Computed values

Task: estimate the binary-encounter-Bethe (BEB) theory on Hartree-Fock orbitals with an ωB97M-V threshold result for gaseous GeMe2(iPr) (name: isopropyldimethylgermanium) (remark: not checked against measurements).
Answer: electron collisional ionisation rate coefficient in a Maxwellian plasma with kT_e = 2 eV 8.3e-16 m³/s, electron collisional ionisation rate coefficient in a Maxwellian plasma with kT_e = 3 eV 4.8e-15 m³/s, electron collisional ionisation rate coefficient in a Maxwellian plasma with kT_e = 5 eV 2.7e-14 m³/s and electron collisional ionisation rate coefficient in a Maxwellian plasma with kT_e = 10 eV 1.3e-13 m³/s

Task: estimate the binary-encounter-Bethe (BEB) theory on Hartree-Fock orbitals with an ωB97M-V threshold result for gaseous TiMeF2 (name: difluoro(methyl)titanium) (remark: not checked against measurements; Hartree-Fock's electronic state may differ from DFT's).
Answer: electron collisional ionisation rate coefficient in a Maxwellian plasma with kT_e = 2 eV 1.5e-16 m³/s, electron collisional ionisation rate coefficient in a Maxwellian plasma with kT_e = 3 eV 1.1e-15 m³/s, electron collisional ionisation rate coefficient in a Maxwellian plasma with kT_e = 5 eV 7.8e-15 m³/s and electron collisional ionisation rate coefficient in a Maxwellian plasma with kT_e = 10 eV 4.5e-14 m³/s

Task: estimate the binary-encounter-Bethe (BEB) theory on Hartree-Fock orbitals with an ωB97M-V threshold result for gaseous Fe(acac) (name: (acetylacetonato)iron) (remark: not checked against measurements; Hartree-Fock's electronic state may differ from DFT's; a ground state's spin is unsure).
Answer: electron collisional ionisation rate coefficient in a Maxwellian plasma with kT_e = 2 eV 1.3e-15 m³/s, electron collisional ionisation rate coefficient in a Maxwellian plasma with kT_e = 3 eV 6e-15 m³/s, electron collisional ionisation rate coefficient in a Maxwellian plasma with kT_e = 5 eV 2.7e-14 m³/s and electron collisional ionisation rate coefficient in a Maxwellian plasma with kT_e = 10 eV 1.2e-13 m³/s

Task: estimate the binary-encounter-Bethe (BEB) theory on Hartree-Fock orbitals with an ωB97M-V threshold result for gaseous SiCl2(NCO) (name: dichloro(isocyanato)silicon) (remark: not checked against measurements).
Answer: electron collisional ionisation rate coefficient in a Maxwellian plasma with kT_e = 2 eV 2.3e-16 m³/s, electron collisional ionisation rate coefficient in a Maxwellian plasma with kT_e = 3 eV 1.9e-15 m³/s, electron collisional ionisation rate coefficient in a Maxwellian plasma with kT_e = 5 eV 1.4e-14 m³/s and electron collisional ionisation rate coefficient in a Maxwellian plasma with kT_e = 10 eV 7.7e-14 m³/s

Task: estimate the binary-encounter-Bethe (BEB) theory on Hartree-Fock orbitals with an ωB97M-V threshold result for gaseous Co(CO)2(NO)(CNMe) (name: dicarbonyl(methyl isocyanide)(nitrosyl)cobalt) (remark: not checked against measurements; its ionization threshold is unsure; Hartree-Fock's electronic state may differ from DFT's; spin-contaminated).
Answer: electron collisional ionisation rate coefficient in a Maxwellian plasma with kT_e = 2 eV 4e-16 m³/s, electron collisional ionisation rate coefficient in a Maxwellian plasma with kT_e = 3 eV 2.4e-15 m³/s, electron collisional ionisation rate coefficient in a Maxwellian plasma with kT_e = 5 eV 1.5e-14 m³/s and electron collisional ionisation rate coefficient in a Maxwellian plasma with kT_e = 10 eV 8.3e-14 m³/s

Q: What does binary-encounter-Bethe (BEB) theory on Hartree-Fock orbitals with an ωB97M-V threshold give for gaseous GeH2I (name: iodogermyl radical) (remark: not checked against measurements)?
A: The electron collisional ionisation rate coefficient in a Maxwellian plasma with kT_e = 2 eV is 5.7e-16 m³/s, the electron collisional ionisation rate coefficient in a Maxwellian plasma with kT_e = 3 eV is 3.9e-15 m³/s, the electron collisional ionisation rate coefficient in a Maxwellian plasma with kT_e = 5 eV is 2.1e-14 m³/s and the electron collisional ionisation rate coefficient in a Maxwellian plasma with kT_e = 10 eV is 9e-14 m³/s.

Q: What does binary-encounter-Bethe (BEB) theory on Hartree-Fock orbitals with an ωB97M-V threshold give for gaseous RuEt (name: ethylruthenium) (remark: not checked against measurements; Hartree-Fock's electronic state may differ from DFT's; a species has a lower, rearranged form)?
A: The electron collisional ionisation rate coefficient in a Maxwellian plasma with kT_e = 2 eV is 7.8e-16 m³/s, the electron collisional ionisation rate coefficient in a Maxwellian plasma with kT_e = 3 eV is 4.5e-15 m³/s, the electron collisional ionisation rate coefficient in a Maxwellian plasma with kT_e = 5 eV is 2.3e-14 m³/s and the electron collisional ionisation rate coefficient in a Maxwellian plasma with kT_e = 10 eV is 9.9e-14 m³/s.

Task: estimate the binary-encounter-Bethe (BEB) theory on Hartree-Fock orbitals with an ωB97M-V threshold result for gaseous Nb(O)H2 (name: dihydridooxoniobium) (remark: not checked against measurements; Hartree-Fock's electronic state may differ from DFT's).
Answer: electron collisional ionisation rate coefficient in a Maxwellian plasma with kT_e = 2 eV 2.5e-16 m³/s, electron collisional ionisation rate coefficient in a Maxwellian plasma with kT_e = 3 eV 1.8e-15 m³/s, electron collisional ionisation rate coefficient in a Maxwellian plasma with kT_e = 5 eV 1.1e-14 m³/s and electron collisional ionisation rate coefficient in a Maxwellian plasma with kT_e = 10 eV 5.3e-14 m³/s

Task: estimate the binary-encounter-Bethe (BEB) theory on Hartree-Fock orbitals with an ωB97M-V threshold result for gaseous InBr2 (name: indium dibromide) (remark: not checked against measurements).
Answer: electron collisional ionisation rate coefficient in a Maxwellian plasma with kT_e = 2 eV 4.5e-16 m³/s, electron collisional ionisation rate coefficient in a Maxwellian plasma with kT_e = 3 eV 3.5e-15 m³/s, electron collisional ionisation rate coefficient in a Maxwellian plasma with kT_e = 5 eV 2.1e-14 m³/s and electron collisional ionisation rate coefficient in a Maxwellian plasma with kT_e = 10 eV 9.7e-14 m³/s

Task: estimate the binary-encounter-Bethe (BEB) theory on Hartree-Fock orbitals with an ωB97M-V threshold result for gaseous Sn(NMe2)3 (name: tris(dimethylamido)tin) (remark: not checked against measurements).
Answer: electron collisional ionisation rate coefficient in a Maxwellian plasma with kT_e = 2 eV 1.1e-15 m³/s, electron collisional ionisation rate coefficient in a Maxwellian plasma with kT_e = 3 eV 6.9e-15 m³/s, electron collisional ionisation rate coefficient in a Maxwellian plasma with kT_e = 5 eV 3.9e-14 m³/s and electron collisional ionisation rate coefficient in a Maxwellian plasma with kT_e = 10 eV 1.9e-13 m³/s

Task: estimate the binary-encounter-Bethe (BEB) theory on Hartree-Fock orbitals with an ωB97M-V threshold result for gaseous PdBr2 (name: palladium dibromide) (remark: not checked against measurements; Hartree-Fock's electronic state may differ from DFT's).
Answer: electron collisional ionisation rate coefficient in a Maxwellian plasma with kT_e = 2 eV 4.2e-16 m³/s, electron collisional ionisation rate coefficient in a Maxwellian plasma with kT_e = 3 eV 3.4e-15 m³/s, electron collisional ionisation rate coefficient in a Maxwellian plasma with kT_e = 5 eV 2.1e-14 m³/s and electron collisional ionisation rate coefficient in a Maxwellian plasma with kT_e = 10 eV 9.9e-14 m³/s

Task: estimate the binary-encounter-Bethe (BEB) theory on Hartree-Fock orbitals with an ωB97M-V threshold result for gaseous HOCO (name: hydroxyformyl radical) (remark: not checked against measurements).
Answer: electron collisional ionisation rate coefficient in a Maxwellian plasma with kT_e = 2 eV 4.6e-17 m³/s, electron collisional ionisation rate coefficient in a Maxwellian plasma with kT_e = 3 eV 4.2e-16 m³/s, electron collisional ionisation rate coefficient in a Maxwellian plasma with kT_e = 5 eV 3.3e-15 m³/s and electron collisional ionisation rate coefficient in a Maxwellian plasma with kT_e = 10 eV 2.2e-14 m³/s

Q: What does binary-encounter-Bethe (BEB) theory on Hartree-Fock orbitals with an ωB97M-V threshold give for gaseous Rh(OH) (name: hydroxorhodium) (remark: not checked against measurements; Hartree-Fock's electronic state may differ from DFT's)?
A: The electron collisional ionisation rate coefficient in a Maxwellian plasma with kT_e = 2 eV is 3.5e-16 m³/s, the electron collisional ionisation rate coefficient in a Maxwellian plasma with kT_e = 3 eV is 2.4e-15 m³/s, the electron collisional ionisation rate coefficient in a Maxwellian plasma with kT_e = 5 eV is 1.3e-14 m³/s and the electron collisional ionisation rate coefficient in a Maxwellian plasma with kT_e = 10 eV is 6.1e-14 m³/s.

Task: estimate the binary-encounter-Bethe (BEB) theory on Hartree-Fock orbitals with an ωB97M-V threshold result for gaseous Si(iPr)Cl3 (name: trichloro(isopropyl)silane) (remark: not checked against measurements).
Answer: electron collisional ionisation rate coefficient in a Maxwellian plasma with kT_e = 2 eV 2.3e-16 m³/s, electron collisional ionisation rate coefficient in a Maxwellian plasma with kT_e = 3 eV 2.5e-15 m³/s, electron collisional ionisation rate coefficient in a Maxwellian plasma with kT_e = 5 eV 2e-14 m³/s and electron collisional ionisation rate coefficient in a Maxwellian plasma with kT_e = 10 eV 1.2e-13 m³/s

Task: estimate the binary-encounter-Bethe (BEB) theory on Hartree-Fock orbitals with an ωB97M-V threshold result for gaseous C2F3I (name: trifluoroiodoethylene) (remark: not checked against measurements).
Answer: electron collisional ionisation rate coefficient in a Maxwellian plasma with kT_e = 2 eV 2.8e-16 m³/s, electron collisional ionisation rate coefficient in a Maxwellian plasma with kT_e = 3 eV 2.1e-15 m³/s, electron collisional ionisation rate coefficient in a Maxwellian plasma with kT_e = 5 eV 1.3e-14 m³/s and electron collisional ionisation rate coefficient in a Maxwellian plasma with kT_e = 10 eV 6.5e-14 m³/s

Q: What does binary-encounter-Bethe (BEB) theory on Hartree-Fock orbitals with an ωB97M-V threshold give for gaseous Si(O)H(OH) (name: hydrido(hydroxo)oxosilicon) (remark: not checked against measurements)?
A: The electron collisional ionisation rate coefficient in a Maxwellian plasma with kT_e = 2 eV is 1e-16 m³/s, the electron collisional ionisation rate coefficient in a Maxwellian plasma with kT_e = 3 eV is 9.3e-16 m³/s, the electron collisional ionisation rate coefficient in a Maxwellian plasma with kT_e = 5 eV is 6.8e-15 m³/s and the electron collisional ionisation rate coefficient in a Maxwellian plasma with kT_e = 10 eV is 3.8e-14 m³/s.